Simulation summary

Within RPBE//rev-vdW-DF2, the reaction AlClF* → AlCl* + F* on Al/Co-terminated CoAl(110) (remark: this method puts whole depositions too far uphill) is found to have a reaction energy at infinite separation of the adsorbed species of 0.53 eV.
Within r2SCAN+rVV10//rev-vdW-DF2, the reaction cyclo[CH(SiI3)CHCHCHCH]* → cyclo[CH(SiI2)CHCHCHCH]* + I* on Si-terminated TaSi2(10-12) (remark: not checked against measurements; the surface itself rearranges) is found to have a reaction energy at infinite separation of the adsorbed species of -1.55 eV.
The reaction Si-O + H2O → Si-OH + H-O of one molecule with one Si-O bond in amorphous Si2N2O network (scission of a representative 1.64 Å bond, with 1 O and 3 N around the attacked silicon and 2 Si subtending 128° at the leaving oxygen) was studied in r2SCAN+rVV10 (remark: this method missed its lab check on reaction energies; a learned potential made the glass; other bonds change too; the attacked bond doesn't fully break), where its net reaction energy E_rxn (reference: molecule in vacuum and empty glass matrix, negative values favorable) equals 1.32 eV.
the reaction Ti(CH3CH(CH3)O)* → Ti* + CH3CH(CH3)O* on N/Ti-terminated TiN(100) was studied in r2SCAN+rVV10//rev-vdW-DF2 (remark: this method puts whole depositions too far uphill), where its reaction energy at infinite separation of the adsorbed species equals 1.44 eV.
The reaction [C4H9N]H* + Hf(NMe2)4 → [C4H9N]Hf(NMe2)3* + HNMe2 (Hf(NMe2)4 = tetrakis(dimethylamido)hafnium) at a full inhibitor layer of butylamine (bound by BuNH2 → C4H10N* + ½ H2; 2.5 per nm²) on clean (0001) surface of ruthenium (simulation cell cross-section 1.57 nm²) was studied in r2SCAN+rVV10 (remark: not checked against measurements), where its E(adsorbed products) − E(separated reactants) equals -0.38 eV.
The reaction O-H* + Ru(EtCp)2 → O-Ru(EtCp)* + EtCpH (Ru(EtCp)2 = bis(ethylcyclopentadienyl)ruthenium) on amorphous WO3 slab with a surface OH density of 4.1 per nm², modeling the native oxide on tungsten (simulation cell cross-section 1.46 nm²) was studied in optB88-vdW//r2SCAN+rVV10 (remark: not checked against measurements; one patch of a glass that a learned potential made), where its E(adsorbed products) − E(separated reactants) equals -0.72 eV, its ΔE, separated reactants → separated products equals 0.65 eV and its by-product desorption energy equals 1.37 eV.
Within RPBE//rev-vdW-DF2, the reaction CH3CH2OH* + Cl* → CH3CH2O* + HCl* on Co(0001) (remark: not checked against measurements) is found to have a reaction energy at infinite separation of the adsorbed species of 1.01 eV.
Within RPBE//rev-vdW-DF2, the dissociation of adsorbed SiHOH into adsorbed SiOH and H on Mo(321) (remark: not checked against measurements) is found to have a reaction energy at infinite separation of the adsorbed species of -0.38 eV.
Within ωB97M-V//r2SCAN+rVV10, the reaction [C6H6N]* + Ru(tmm)(CO)3 → [C6H6N]Ru(tmm)(CO)2* + CO (Ru(tmm)(CO)3 = tricarbonyl(trimethylenemethane)ruthenium) at a full inhibitor layer of aniline (bound by aniline + OH* → C6H6N* + H2O; 2.3 per nm²) on hydroxylated monoclinic ZrO2(-111), with 4.5 bridging OH per nm² (1.33 nm² cell) (remark: not checked against measurements) is found to have an E(adsorbed products) − E(separated reactants) of 0.34 eV.
The reaction Nb-O + H2O → Nb-OH + H-O of one molecule with one Nb-O bond in amorphous Nb2O5 network (single 1.88 Å bond picked for low TS energy, attacked Nb 5-fold coordinated by O, leaving O 2-fold coordinated by Nb, bond angle at that O 99°) was studied in PBE0-D3(BJ) on r2SCAN+rVV10 geometries (remark: the same calculation in r2SCAN+rVV10 missed its lab check on reaction energies; a learned potential made the glass; other bonds change too; the search is unsure in glasses with a metal; the molecule splits at another bond first; the attacked bond doesn't fully break), where its net reaction energy E_rxn (reference: molecule in vacuum and empty glass matrix, negative values favorable) equals -1.32 eV.
the reaction SiN(CH3)2* → N(CH3)2* + Si* on Si-terminated tetragonal MoSi2(112) was studied in RPBE//rev-vdW-DF2 (remark: not checked against measurements), where its reaction energy at infinite separation of the adsorbed species equals -0.66 eV.
Within r2SCAN+rVV10//rev-vdW-DF2, scission of surface-bound C2H5 into surface-bound CH3 and CH2 on the Al/Ir termination of IrAl(110) (remark: not checked against measurements) is found to have a reaction energy at infinite separation of the adsorbed species of 0.29 eV.
scission of surface-bound Al(C2H5)3Cl into surface-bound Al(C2H5)2Cl and C2H5 on the Al/Sc termination of Al3Sc(111) was studied in optB88-vdW//rev-vdW-DF2 (remark: this method puts whole depositions too far uphill), where its reaction energy at infinite separation of the adsorbed species equals -0.63 eV.
the decomposition of adsorbed Al(N(CH3)2)I2 to surface-bound Al(N(CH3)2)I and one I adatom on the Al-terminated (110) surface of Al3Ti was studied in r2SCAN+rVV10//rev-vdW-DF2 (remark: this method puts whole depositions too far uphill), where its reaction energy at infinite separation of the adsorbed species equals 0.00 eV.
Within RPBE//rev-vdW-DF2, the surface reaction CH3C(CH)N_ads → CH3C(C)N_ads + H_ads on NiAl(110), Al/Ni termination (remark: not checked against measurements) is found to have a reaction energy at infinite separation of the adsorbed species of 0.57 eV.
Within RPBE//r2SCAN+rVV10, the reaction SiH2* → SiH* + H* (decomposition of an adsorbed fragment; the group's H moves to a surface Si atom that is two bonds from its site) bridging the two atoms of one dimer (Si and Si) on otherwise clean Si(001)-2×1 under −3.0% in-plane strain (periodic surface cell, 2.22 nm²) (remark: not checked against measurements) is found to have a reaction energy to the product, at the best site found of 0.10 eV.